DFT results

Bi6Cu2SiGeSe14 [P3] by HSE06 hybrid DFT (remark: doubtful: it includes the strain energy of another functional's geometry) -> formation energy referenced to the P63 phases of Bi3CuSiSe7 and Bi3CuGeSe7 0.163 meV per atom